{"compound": "Sn on Mo's site in free-standing monolayer 2H-MoSe2", "method": "DFT-HSE06", "remark": "such sites, shapes and spins missed their lab check", "Sn Bader charge, charge state -1 [e]": 1.38, "N_↑ − N_↓ (q = -2) [μB]": 0.0, "d(Sn–Se) to the nearest neighbour at q = -2 [Å]": 2.64, "Sn Bader charge, charge state -2 [e]": 1.41}
{"compound": "B-tantalum(V) oxide", "space_group": "C2/c", "system": "Sn(Ta)", "method": "DFT-r2SCAN", "Q_Bader(Sn), q = 0 [e]": 2.66, "Q_Bader(Sn), q = -1 [e]": 2.65}
{"compound": "bare rutile SnO2(110)", "system": "top Sn atom (originally bonded to 5 O) carrying 2 acnac (the surface has 2 H on its O atoms; acnac = 4-iminopent-2-en-2-olate), 1.29 nm² cell", "method": "r²SCAN+rVV10", "remark": "a state may be metastable; sensitive to the slab's thickness", "Bader charge on Sn [e]": 2.52, "summed ligand Bader charge [e]": -1.11, "displacement of the Sn atom away from the surface [Å]": 1.14, "bond length from the Sn atom to its nearest bonded surface atom [Å]": 2.12, "number of bonds anchoring the tin atom to the surface that remain": 4}
{"compound": "C", "space_group": "Fd-3m", "system": "Sn on C's site", "method": "DFT-r2SCAN", "Q_Bader(Sn), q = 0 [e]": 1.78}
{"compound": "zinc-blende cadmium(II) sulfide", "space_group": "F-43m", "system": "Sn(S)", "method": "DFT-r2SCAN", "remark": "this charge state isn't settled", "Q_Bader(Sn), q = +1 [e]": 0.01}
{"compound": "trigonal yttrium oxide fluoride", "system": "Sn(Y)", "method": "DFT-r2SCAN", "Q_Bader(Sn), q = +1 [e]": 2.55, "Q_Bader(Sn), q = -1 [e]": 1.50}